Computed values

Formula & System & Functional & Remark & Mean magnitude of the ¹⁷O quadrupolar coupling constant C_Q over the 3 sites coordinated by 3 In and 1 Zn [MHz] & Mean magnitude of the ¹⁷O quadrupolar coupling constant C_Q over the 4 sites coordinated by 1 In and 2 Ga [MHz] & Size of the quadrupole coupling C_Q of ¹⁷O (mean over the 5 sites where it's bonded to 1 In, 1 Ga and 1 Zn) [MHz] \\
\hline
a-InGaZnO$_4$ at a low density of 4.75 g/cm³ & O atom (of those within 4 Å) whose 1s level changes most at an O vacancy (charge +2) & DFT-r2SCAN & such values missed their lab check; a learned potential made the glass; some sites aren't minima in HSE06; some sites include a lasting rearrangement of the glass & 3.61 & 5.82 & 5.35 \\